DFT results

Q: What does r²SCAN give for the (010) orthorhombic Ti2HfN2 surface (space group Immm)?
A: The electron work function is 3.06 eV.